Computed values

a 2-atom Ni cluster on bare monoclinic HfO2(-111), lowest form found, unreacted with the surface
functional: rev-vdW-DF2
remark: the same calculation in r2SCAN+rVV10 missed its lab check
energy per atom relative to the bulk metal: 2.02 eV

Au_6 on TiN(111) whose next N layer is fully replaced by O, most stable structure located, not reacted with the substrate
functional: r²SCAN+rVV10
remark: this method missed its lab check; a larger cell may hold a lower, longer shape; an idealized termination
energy per atom relative to the bulk metal: 1.44 eV
binding energy per atom against free atoms (positive if bound): 2.38 eV

Cu4 cluster on defective freestanding 1L-MoS2, with 1 of every 16 top-face S atoms missing, most stable structure located, not reacted with the substrate
functional: rev-vdW-DF2
remark: the same calculation in r2SCAN+rVV10 missed its lab check
energy per atom relative to the bulk metal: 0.95 eV
binding energy per atom against free atoms (positive if bound): 2.65 eV

a 3-atom Ir cluster on α-cristobalite SiO2(101) with 4.9 single silanols per nm², lowest form found, unreacted with the surface
functional: rev-vdW-DF2
remark: the same calculation in r2SCAN+rVV10 missed its lab check; rests on an intact structure that is metastable against reacting with the surface
energy per atom relative to the bulk metal: 4.01 eV
binding energy per atom against free atoms (positive if bound): 3.69 eV

W_2 cluster on the clean α-MoO3(010) surface, most stable structure located, not reacted with the substrate
functional: rev-vdW-DF2
remark: the same calculation in r2SCAN+rVV10 missed its lab check; a much lower form may have been missed
energy per atom relative to the bulk metal: 1.29 eV
binding energy per atom against free atoms (positive if bound): 7.44 eV

cluster of 3 rhodium atoms on the ruthenium (0001) surface with a quarter monolayer of oxygen ordered (2×2) in hcp hollow sites, most stable structure located, not reacted with the substrate
functional: r²SCAN+rVV10
remark: this method missed its lab check; rests on an intact structure that is metastable against reacting with the surface; the slab's magnetism may be an artefact
energy per atom relative to the bulk metal: 1.19 eV
binding energy per atom against free atoms (positive if bound): 4.60 eV

Pd_4 on Si(111):CH3, one CH3 per outermost Si atom, most stable structure located, not reacted with the substrate
functional: r²SCAN+rVV10
remark: this method missed its lab check; a much lower form may have been missed; rests on an intact structure that is metastable against reacting with the surface; this method wrongly makes the bulk metal magnetic
energy per atom relative to the bulk metal: 2.24 eV

a 2-atom Co cluster on bare β-Si3N4(0001), lowest form found, unreacted with the surface
functional: r²SCAN+rVV10
remark: this method missed its lab check; the surface is metastable, as it has a lower form; the reference is hcp Co, though this method puts fcc lower
energy per atom relative to the bulk metal: 0.50 eV